Simulation summary

copper (Cu) (space group Fm-3m), F-O pair (F on Cu's site and interstitial O), supercell of 108 sites, d_pair = 2.48 Å, no host neighbors in common, CN(O–Cu) = 5
functional: DFT-r2SCAN
remark: not checked against measurements; the interaction reaches far, so further shells and periodic images may matter
binding energy (positive for attraction): 0.765 eV